First-principles data

Q: What does r²SCAN+rVV10//rev-vdW-DF2 give for the reaction MoOCl3* + SiH3* → MoOCl2* + SiH3Cl* on Mo(110) (remark: this method puts whole depositions too far uphill)?
A: The ΔE of reaction with adsorbates at infinite separation is 0.74 eV.

Q: What does optB88-vdW//rev-vdW-DF2 give for the reaction SiClCH2CHCH2* → CH2CHCH2* + SiCl* on Ni-terminated δ-Ni2Si(100) (axes b < a < c) (remark: not checked against measurements)?
A: The ΔE of reaction with adsorbates at infinite separation is 0.12 eV.

Task: estimate the rev-vdW-DF2 result for *CH₃CH(CH₃)OH → *CH₃CH(CH₂)OH + *H over Ru(0001) (remark: not checked against measurements).
Answer: ΔE of reaction with adsorbates at infinite separation -0.24 eV

Q: What does rev-vdW-DF2 give for the reaction Rh(MeCp)* → Rh(cyclo[C(CH2)CHCHCHCH])* + H* on Rh(211) (remark: this method puts whole depositions too far uphill)?
A: The ΔE of reaction with adsorbates at infinite separation is -0.37 eV.